Formula  Space group  System  measured  Theory  Remark  Result
amorphous phase of In-Ga-Zn-O with 3:2:1 cation stoichiometry  -  Zn atom (neighbours O at 1.92, 2.00, 2.01 and 2.05 Å; nearest metal Ga at 2.99 Å; 2.05 Å from the defect) at an O vacancy holding one H (charge 0; as H on metal; the missing O was bonded to 1 Ga and 3 Zn; nearest metals Zn at 1.7 Å, Ga at 1.8 Å, Zn at 2.0 Å, In at 3.2 Å and Ga at 3.5 Å)  -  LAK on r2SCAN geometries  a learned potential made the glass; this form is never the stable one in HSE06  spin-up minus spin-down s-electron count in the atomic PAW sphere -0.003 electrons; p-orbital spin population in the atom's PAW sphere -0.002 electrons; d-orbital spin population in the atom's PAW sphere 0.006 electrons
the aqueous cleavage of the Si-N bond of Si(NH2)2F-NHSiH3 (a cluster model of silicon nitride) by HF with acetic acid  -  3 further explicit waters, etchant at 1 mol/L, its parts already together, associative path  -  PBE0-D3(BJ)/SMD//B3LYP-D4  this method missed its lab check  ΔG$_{RC}$ relative to isolated reactants (T = 25 °C) 0.8 kJ/mol; ΔG of the first intermediate (adduct) vs. separated reactants at 25 °C -50.5 kJ/mol; relative free energy at 25 °C of the adduct formed as the second intermediate, with the sum of the isolated reactants set to zero -57.1 kJ/mol; TS3 free energy referenced to the free reactants (Si-O bond making, 25 °C) -31.2 kJ/mol; relative free energy ΔG of the adduct INT3 at 25 °C with the separated reactants as reference -72.1 kJ/mol; free energy of the adduct INT4 relative to the isolated reactants at 25 °C -77.7 kJ/mol
amorphous In-Ga-Zn oxide (In:Ga:Zn = 5:1:6)  -  O vacancy holding one H (charge 0; as H on metal; the missing O was bonded to 2 In and 2 Zn; nearest metals In at 1.8 Å, In at 2.0 Å, In at 2.5 Å, Zn at 2.5 Å and Zn at 2.8 Å)  -  HSE  not checked against measurements; a learned potential made the glass; it may ionize in a larger cell  E(q) − [E(q+1) + E(q−1)]/2 (positive means charge state q is never stable) 0.95 eV
zinc blende Al0.75Sc0.25N with Zr on 18.8% of the cation sites and compensating vacancies on 6.25% of the cation sites  -  stress-free, one quasi-random Al24Sc12Zr9N48 cell  -  r2SCAN+rVV10  -  effective coordination number (ECN) of N 3.5; average bond distance of N to its bonded neighbors 1.975 angstrom
rhombohedral TiBaO$_3$  -  Ga substitutional on Ba (Ga$_{\mathrm{Ba}}$)  -  r2SCAN with HSE06 band edges  the host's gap is unsure; this method missed its lab check  transition level (+/−) above E$_v$ 2.85 eV; transition level (+/−) below E$_c$ 1.11 eV
amorphous phase of In-Ga-Zn-O with 10:1:1 cation stoichiometry  -  In atom (with a share of the trapped electrons; neighbours O at 2.12, 2.14, 2.15 and 2.21 Å; nearest metal In at 2.90 Å; 1.83 Å from the defect) at an O vacancy (charge 0; the missing O was bonded to 2 In and 1 Ga; nearest metals In at 1.7 Å, In at 1.8 Å, Ga at 2.2 Å, In at 3.6 Å and Zn at 3.8 Å)  -  r2SCAN ΔSCF  not checked against measurements; a learned potential made the glass; it may ionize in a larger cell  ΔE$_B$(In 3d) with respect to the pristine-film In average -0.37 eV
tetragonal BaTiO$_3$(001) film (space group P4mm) between two short-circuited SrO-terminated SrRuO$_3$(001) electrodes  -  17 cation planes thick, ending in TiO2, cubic perovskite SrRuO3 strained to fit the film, abrupt single-domain model, with Zr in place of all the outermost cations at its top interface, polarized toward the top interface, at the interface that the polarization points toward  -  r2SCAN+rVV10  not checked against measurements  interfacial separation (outermost film cations to first electrode plane) 2.12 angstrom; buckling of the first electrode layer 0.19 angstrom; QTAIM charge per unit area on the closer half of the electrode -0.28 e/nm²; mean Bader charge q$_{Bader}$ of the film's outermost O -1.38 e; greatest out-of-plane protrusion of the film's O atoms past its interfacial cation layer -0.20 angstrom
a-InZnO (In:Zn = 1:1)  -  Zn atom (bonded to 4 O; 3.04 Å from the defect) at interstitial H (charge -1; as a hydroxyl; nearest metals Zn at 2.0 Å, In at 2.4 Å, In at 2.7 Å, In at 2.7 Å and In at 3.0 Å)  -  r²SCAN  not checked against measurements; a learned potential made the glass; metals trap two of the electrons, and in HSE06 such forms are almost never as stable as charge +1; without the cell's charged background, about 0.2 eV higher per unit of positive charge; with the core hole its sign may differ  initial-state Zn 1s core-level binding energy shift relative to the Zn average in the defect-free film 0.12 eV; Zn 1s binding energy shift without final-state effects, relative to the same atom in the absence of the defect -0.08 eV
InGaZnO$_4$:Ge (R3m, 25% substitution on the In site, [Ge] = 3.1×10²¹ cm⁻³)  -  crystal with Ga and Zn in separate layers, periodic array of neutral dopants, at the undoped r2SCAN lattice, no spin-orbit coupling  -  r²SCAN  not checked against measurements  computed host E$_g$ without dopants 1.748 eV
freestanding ZrO$_2$ membrane with (110) faces and 8 cation layers, derived from the polar oIII polymorph (Pca2_1)  -  polar axis c, with 1 H2O taken up on each face per 37 Å² cell  -  PBEsol on r2SCAN+rVV10 geometries  not checked against measurements; sensitive to the arrangement of H  absolute vacuum-level difference between the two surfaces 0.01 eV
amorphous organosilica (SiCOH) with a quarter of its siloxane linkages replaced by Si-CH$_2$-Si (represented by Si$_{32}$C$_{16}$O$_{48}$H$_{32}$)  -  reaction Si-O + NH3 → Si-NH2 + H-O of one molecule with one Si-O bond, at one 1.62 Å bond picked for a low transition state, with the attacked Si bonded to 4 O, and the leaving O to 2 Si at an angle of 162° to the bond  -  PBE0-D3(BJ) on r2SCAN+rVV10 geometries  the glass is a bond-switching model  computed band gap at Γ of the host cell before the molecule is added 7.01 eV; computed E$_g$(Γ) of the cell in the reactant complex 6.97 eV; computed zone-center band gap of the transition-state supercell 6.76 eV; computed supercell band gap at Γ in the product state 6.64 eV
CH$_3$C* on Si-terminated NiSi$_2$(111)  -  -  -  rev-vdW-DF2  -  smallest bond length between C of the adsorbate and Si of the surface 1.91 angstrom; smallest bond length between C of the adsorbate and Ni of the surface 2.10 angstrom; C-C bond length of the adsorbed species 1.52 angstrom; intra-adsorbate C–H bond length 1.10 angstrom
a-SiO$_2$ with a surface OH coverage of 4.1 per nm²  -  GaCl3 adsorbed, 1.45 nm² cell  -  transition-state theory on ωB97M-V//r2SCAN+rVV10  not checked against measurements; one patch of a glass that a learned potential made; the slab has a lower form  activation energy of non-dissociative desorption at 250 °C (Arrhenius) 1.23 eV; log10(k$_{des}$/s⁻¹) for molecular desorption at 150 °C 2.2; log10(k$_{des}$/s⁻¹) for molecular desorption at 250 °C 5.1; log10(k$_{des}$/s⁻¹) for molecular desorption at 350 °C 7.0; log10(k$_{des}$/s⁻¹) for molecular desorption at 450 °C 8.3
clean (110)-oriented InP surface  -  reaction Te (adatom) + P (top layer) → Te (top layer) + P (adatom) (an adatom's exchange into the top layer), 1.47 nm² cell  -  RPBE//r2SCAN+rVV10  not checked against measurements; a lower path may exist  activation energy 1.52 eV; activation energy of the reverse reaction 1.01 eV
amorphous In-Ga-Zn oxide (In:Ga:Zn = 1:2:1)  -  O atom (bonded to 1 In and 2 Ga; 3.90 Å from the defect) at an O vacancy holding one H (charge -1; as H on metal; the missing O was bonded to 1 Ga and 3 Zn; nearest metals Zn at 1.7 Å, Zn at 1.8 Å, Zn at 2.3 Å, Ga at 2.8 Å and In at 3.5 Å)  -  HSE06 on r2SCAN geometries  such values missed their lab check; a learned potential made the glass; metals trap two of the electrons, and in HSE06 such forms are almost never as stable as charge +1  ¹⁷O quadrupolar coupling constant C_Q 4.75 MHz
the gas-phase ion-pair formation e⁻ + AlCl3(AsH3) → AlCl2(AsH3)⁺ + Cl⁻ + e⁻  -  -  -  B2GP-PLYP-D3(BJ)//ωB97X-D3(BJ)  not checked against measurements  0 K thermochemical threshold energy 7.91 eV
gas-phase bond fission of SbOCl$_2$ yielding SbCl$_2$ + O  -  -  -  ωB97M-V//ωB97X-D3(BJ)  not checked against measurements  D_0 2.94 eV
zinc blende InP  -  H interstitial (H$_{\mathrm{i}}$)  -  DD-RSH-CAM  this method missed its lab check  upper limit of the stable charge-state range 1 e; lowest value of q among the stable charge states -1 e
Σ59 (553)[1-10] symmetric tilt grain boundary in rock-salt MgO  -  -  -  GGA-PBEsol  not checked against measurements  work of separation, W$_{sep}$ 2.80 J/m^2
diamond cubic Si  Fd$\bar{3}$m  Au–B defect pair (Au$_{\mathrm{Si}}$–B$_{\mathrm{Si}}$), charge +1, spin 1/2, about C3v symmetry, nucleus: Si with 4 Si at 2.35 to 2.38 Å, 6.2 Å from the atom with the most spin, mean of 3 alike  -  HSE  sensitive to the k-mesh  site spin magnetisation (Voronoi-cell integration) 0.024 electrons; site-projected net spin of s character (PAW sphere) 0.001 electrons; p-orbital spin population in the atom's PAW sphere 0.010 electrons; d-orbital spin population in the atom's PAW sphere 0.001 electrons
a-Al$_2$O$_3$ with a surface OH coverage of 7.2 per nm²  -  reaction O-H* + WOCl4 → O-WOCl3* + HCl, 1.11 nm² cell, gas at 10 Pa  -  transition-state theory on HSE06-D3(BJ)//r2SCAN+rVV10  r2SCAN+rVV10 missed its lab check on sticking probabilities; a higher saddle may lie on the way; includes a surface proton's move; one patch of a glass that a learned potential made; other bonds change too; the slab has a lower form  log10 of the net rate per site in s⁻¹ at 150 °C, for this reaction in the absence of competing ones 4.1; log10 of the net rate per site in s⁻¹ at 250 °C, for this reaction in the absence of competing ones 4.1; log10 of the net rate per site in s⁻¹ at 350 °C, for this reaction in the absence of competing ones 4.1; log10 of the net rate per site in s⁻¹ at 450 °C, for this reaction in the absence of competing ones 4.0
low-k organosilicate glass (SiCOH) with a 1:1 CH3:Si ratio (Si$_{22}$C$_{22}$O$_{33}$H$_{66}$ supercell)  -  reaction Si-CH3 + HF → Si-F + CH4 of one molecule with one Si-CH3 bond, lowest found in a search over such bonds  -  PBE0-D3(BJ) on r2SCAN+rVV10 geometries  the same calculation in r2SCAN+rVV10 missed its lab check on reaction energies; the glass is a bond-switching model  reaction energy (relative to the gas-phase molecule and pristine glass, by-product in the gas phase, negative if exothermic) -1.55 eV
ZrN  Fm$\bar{3}$m  free-standing wire, 0.43 nm across and running along [110],, 4 atoms per repeat, as Zr2N2, 300 K, current along the wire  -  r²SCAN  not checked against measurements; magnetic here, unlike the bulk, perhaps spuriously  ballistic-limit conductance (chemical potential shift Δμ = -0.2 eV) 0.0195 G₀; ballistic-limit conductance (chemical potential shift Δμ = -0.1 eV) 0.0004 G₀; ballistic-limit conductance (chemical potential shift Δμ = +0.1 eV) 0.0001 G₀; ballistic-limit conductance (chemical potential shift Δμ = +0.2 eV) 0.0064 G₀
Ag  Fm$\bar{3}$m  -  a = 4.09 Å (fcc, in calcined multiphase oxide composite powder, XRD Rietveld refinement)  GGA-PBEsol  -  lattice constant a 4.054 angstrom
an O vacancy with added 2 H near the interface of amorphous HfO2 on amorphous In2O3  -  5.4 Å into the amorphous HfO2 from interface 1  -  HSE  one site in one model  net spin magnetic moment in charge state 0 0.00 μB
BN  F-43m  vacancy of B next to a vacancy of N, charge -1, spin 1/2, about Cs symmetry, nucleus: N with 3 B at 1.47 to 1.49 Å, 2.74 Å from the atom with the most spin, mean of 2 alike  -  r2SCAN on HSE06 geometries  in a test radical the isotropic part was over 25% off the all-electron value  isotropic part of the nitrogen-14 hyperfine tensor 14.6 MHz; b(¹⁴N) in A∥ = a + 2b 6.21 MHz
CH$_3$NC(CH$_3$)NCH$_2$ adsorbed on the Ni (111) facet  -  -  -  RPBE//rev-vdW-DF2  the same calculation in rev-vdW-DF2 missed its lab check  adsorption energy E$_{ads}$ (negative = bound) -1.01 eV; ΔE$_{form}$ with CH$_4$, NH$_3$ and H$_2$ gases as the energy reference 5.77 eV
single Pd adatom on free-standing pristine graphene  -  where it lands  -  r2SCAN+rVV10  -  net Bader charge of Pd 0.19 e; local magnetic moment on the Pd atom from Hirshfeld partitioning 0.00 μB; total magnetic moment 0 μB; distance of closest approach between Pd and C atoms 2.16 angstrom
amorphous InGaZnO4 (cooled at 270 K/ps)  -  O atom (bonded to 1 In and 2 Ga; 3.65 Å from the defect) at interstitial H (charge -1; as H on metal; nearest metals In at 1.8 Å, In at 1.9 Å, In at 2.6 Å, Zn at 3.2 Å and In at 3.6 Å)  -  r²SCAN  not checked against measurements; a learned potential made the glass; usually not the lowest form at this charge; without the cell's charged background, about 0.2 eV higher per unit of positive charge; with the core hole its sign may differ  initial-state O 1s core-level binding energy shift relative to the O average in the defect-free film -0.03 eV; O 1s binding energy shift without final-state effects, relative to the same atom in the absence of the defect -0.01 eV
bare Mo(110) versus 4H-SiC(0001), with one OH on each top Si atom  -  initial uptake of MoCl5 after the inhibitor aniline (100 Pa; a full layer wherever it stays), precursor at 10 Pa  -  transition-state theory on optB88-vdW//r2SCAN+rVV10 (no better than guessing on published processes)  r2SCAN+rVV10 missed its lab check on sticking probabilities; first steps on ideal surfaces, not a film's selectivity; this approach missed its lab check on selectivity; uptake on hydroxylated SiC may be too high  log10 of the uptake rate on Mo(110) over that on hydroxylated SiC at 250 °C 7.3; log10 of the uptake rate on Mo(110) over that on hydroxylated SiC at 550 °C 4.9
wurtzite AlN  -  O interstitial (O$_{\mathrm{i}}$), charge -2  -  r²SCAN  such values missed their lab check, which had only other elements  Al 2p ΔBE (initial state, defective minus perfect crystal, 3-atom average at 1.8 Å from the defect center) -1.19 eV; Al 2p ΔBE (initial state, defective minus perfect crystal, 2-atom average at 2.4 Å from the defect center) -0.82 eV; initial-state Al 2p BE shift vs. pristine bulk (one atom, 2.5 Å from defect center) -0.81 eV; Al 2p ΔBE (initial state, defective minus perfect crystal, 3-atom average at 3.7 Å from the defect center) -1.08 eV; Al 2p ΔBE (initial state, defective minus perfect crystal, 2-atom average at 4.1 Å from the defect center) -1.22 eV
an O vacancy near the interface of amorphous HfO2 on amorphous In3GaZn2O8  -  2.5 Å into the amorphous In3GaZn2O8 from interface 1, at a site bonded to 3 In + 1 Zn  -  HSE  one site in one model  net spin magnetic moment in charge state 0 0.00 μB; shortest interatomic distance across the vacant site, Zn-In, for charge state q = 0 2.63 angstrom